Computed values

With r²SCAN, we obtain for a substitutional Nb impurity at the Si site in zircon (ZrSiO<sub>4</sub>) a Bader charge on Nb for defect charge state q = +1 of 2.73 e, a Bader charge on Nb for defect charge state q = 0 of 2.38 e and a Bader charge on Nb for defect charge state q = -1 of 2.05 e.
Calculations on a substitutional Nb impurity at the Ti site in tetragonal BaTiO<sub>3</sub> with r²SCAN (remark: the perfect host is probably unstable at 0 K) yield a Bader charge on Nb for defect charge state q = +1 of 2.82 e.
Calculations on Nb on Zr's site in Pb2ZrTiO6 in R3m with r²SCAN yield a Bader charge on Nb for defect charge state q = +1 of 2.82 e, a Bader charge on Nb for defect charge state q = 0 of 2.69 e and a Bader charge on Nb for defect charge state q = -1 of 2.58 e.
With r²SCAN+rVV10, we obtain for a substitutional Nb impurity at the Hf site in 1T-HfS<sub>2</sub> a Bader charge on Nb for defect charge state q = +1 of 2.11 e, a Bader charge on Nb for defect charge state q = 0 of 1.93 e and a Bader charge on Nb for defect charge state q = -1 of 1.76 e.
With r²SCAN, we obtain for Nb on Zn's site in ZnInGaO4 in R3m a Bader charge on Nb for defect charge state q = +3 of 2.78 e.
Calculations on Nb on W's site beside N on Se's site in free-standing monolayer 2H-WSe2 with HSE06 (remark: such sites, shapes and spins missed their lab check) yield a Bader (QTAIM) charge of the Nb atom, q = -2 of 1.65 e, a separation between the N atom and its closest neighbour, W, for q = -2 of 1.98 Å and a Bader (QTAIM) charge of the N atom, q = -2 of -1.36 e.
Calculations on a substitutional Nb impurity at the Si site in low quartz (SiO<sub>2</sub>) with r²SCAN yield a Bader charge on Nb for defect charge state q = +1 of 2.86 e, a Bader charge on Nb for defect charge state q = 0 of 2.45 e, a Bader charge on Nb for defect charge state q = -1 of 2.56 e and a Bader charge on Nb for defect charge state q = -2 of 2.30 e.
Calculations on a substitutional Nb impurity at the B site in hexagonal BN with r²SCAN+rVV10 yield a Bader charge on Nb for defect charge state q = +2 of 2.40 e, a Bader charge on Nb for defect charge state q = +1 of 2.10 e, a Bader charge on Nb for defect charge state q = 0 of 1.84 e, a Bader charge on Nb for defect charge state q = -1 of 1.71 e and a Bader charge on Nb for defect charge state q = -2 of 1.59 e.
With r²SCAN, we obtain for a substitutional Nb impurity at the Y site in cubic Y<sub>2</sub>O<sub>3</sub> in Ia-3 (on the 8a site with 6 O neighbours at a mean 2.28 Å) (remark: this charge state isn't settled; may be far off, from a poor partition) a Bader charge on Nb for defect charge state q = -2 of 1.54 e.
Calculations on Nb on Mo's site beside N on S's site in free-standing monolayer 2H-MoS2 with HSE06 (remark: such sites, shapes and spins missed their lab check) yield a Bader (QTAIM) charge of the Nb atom, q = -1 of 1.82 e, a separation between the N atom and its closest neighbour, Mo, for q = -1 of 1.99 Å, a Bader (QTAIM) charge of the N atom, q = -1 of -1.17 e, a spin magnetic moment per supercell, charge state -2 of 0.0 Bohr magnetons, a separation between the Nb atom and its closest neighbour, N, for q = -2 of 2.03 Å and a Bader (QTAIM) charge of the Nb atom, q = -2 of 1.82 e.